Simulation summary

CuAlGeS4 [I-4] by r²SCAN+SOC → magnitude of the valence-band spin splitting 0.00 meV, valence-band spin-splitting strength αv 0.05 eV Å, conduction-electron spin splitting 0.00 meV
Np2PdNaSe4 [Cmcm, no. 63] by r2SCAN → minimum palladium–selenium bond distance d_min 2.54 angstrom, minimum neptunium–selenium bond distance d_min 2.87 angstrom, minimum sodium–selenium bond distance d_min 3.09 angstrom
In2O5P [P-1, no. 2] by r2SCAN → conduction-band effective mass 0.67 m_e
CuBiFr2Cl6 [Fm-3m, no. 225] by r²SCAN shifted to the HSE06 gap+SOC → static index of refraction (electronic only) 2.24, high-frequency dielectric constant 5.03, index of refraction n for 589 nm light 2.64, energy at which direct absorption first reaches 1 per micrometre 2.37 eV, computed E_onset − Eg 0.62 eV, energy at which direct absorption first reaches 10 per micrometre 2.55 eV
C10H23N2O2PS2 [P-1, no. 2] by r²SCAN+rVV10 → minimum phosphorus–sulfur bond distance d_min 1.92 angstrom
InAu3Mg2Gd3 [Amm2, no. 38] by r2SCAN → plasma frequency ωp 2.28 eV, √⟨v_F²⟩ 2.69 ×10⁵ m/s, ρλ 31.1 ×10⁻¹⁶ Ω m², minimum plasma frequency 1.93 eV, maximum Drude plasma frequency 2.74 eV, ρλ along the most favorable axis 22.5 ×10⁻¹⁶ Ω m²
AmCe2O6 [P-3m1, no. 164] by r2SCAN → Am-projected spin moment magnitude from a calculation with spin-orbit coupling 4.58 μ_B, net spin moment with SOC 4.83 μB per formula unit
Ni3Si [Pmmn] by r2SCAN → volume per atom 10 Å³ per atom
MoNb2Na2S6 [R32, no. 155] by r2SCAN → volume per atom 19 Å³ per atom
Cu4LaSr [Pmmm, no. 47] by r2SCAN → bulk modulus K 60 GPa
Sr2Ni4GeSi [P-3m1] by r2SCAN → plasma frequency ωp 5.38 eV, √⟨v_F²⟩ 6.19 ×10⁵ m/s, ρλ 10.9 ×10⁻¹⁶ Ω m², minimum plasma frequency 1.51 eV, maximum Drude plasma frequency 6.50 eV, ρλ along the most favorable axis 7.51 ×10⁻¹⁶ Ω m²
Y2Si9B36C [Cm] by HSE06 → computed direct band gap 2.09 eV, computed electronic band gap Eg with SOC included 1.86 eV
SnAl5Ca3Ba2 [P-6m2, no. 187] by r2SCAN → average QTAIM atomic volume of Ba 30.4 Å3, average QTAIM atomic volume of Ca 16.3 Å3, average QTAIM atomic volume of Al 28.0 Å3, average QTAIM atomic volume of Sn 58.6 Å3
Ir6Ca3P5 [Pmmn, no. 59] by r2SCAN → ρ × λ (worst axis) 73.7 ×10⁻¹⁶ Ω m²
Sn3Eu5S12 [Pmc2_1, no. 26] by r2SCAN → number of 3p electrons per sulfur atom in filled states 4.6, occupied S 3p band center relative to the Fermi level -2.69 eV
Ru4Sc5Y [P4/mmm, no. 123] by r2SCAN → plasma frequency ωp 4.32 eV, √⟨v_F²⟩ 4.33 ×10⁵ m/s, ρλ 12.4 ×10⁻¹⁶ Ω m², minimum plasma frequency 4.15 eV, maximum Drude plasma frequency 4.40 eV, ρλ along the most favorable axis 12.1 ×10⁻¹⁶ Ω m²
GaCrV2 [Ama2, no. 40] by HSE06 → computed bandgap 0.0 eV
ZnAuMgSc [F-43m, no. 216] by r2SCAN → density of electronic states at εF 0.52 per eV per atom
Co4HfSc [F-43m, no. 216] by r2SCAN → enthalpy of formation -0.3 eV per atom
Al5Ga [P-3m1, no. 164] by r2SCAN → number of 4s electrons per gallium atom in filled states 1.2, occupied Ga 4s band center relative to the Fermi level -5.67 eV, number of 4p electrons per gallium atom in filled states 2.0, occupied Ga 4p band center relative to the Fermi level -4.67 eV, number of 3p electrons per aluminum atom in filled states 2.0, occupied Al 3p band center relative to the Fermi level -4.60 eV
HfMnSe3 [Ama2, no. 40] by r²SCAN+rVV10 (remark: elastically unstable) → ρ 6.54 g/cc
ThCs2Br4F2 [C2/m, no. 12] by HSE06 → computed direct band gap 5.49 eV, computed electronic band gap Eg with SOC included 5.28 eV, computed lowest direct energy gap with spin–orbit effects 5.42 eV
Na3K3GeI8 [R-3m, no. 166] by r²SCAN+rVV10 → mean atoms-in-molecules (AIM) charge on K 0.82 e, mean atoms-in-molecules (AIM) charge on Na 0.87 e, mean atoms-in-molecules (AIM) charge on Ge 0.79 e, mean atoms-in-molecules (AIM) charge on I -0.73 e
Ag6ClF5 [C2/m] by r2SCAN → VB1–VB2 splitting 0.03 eV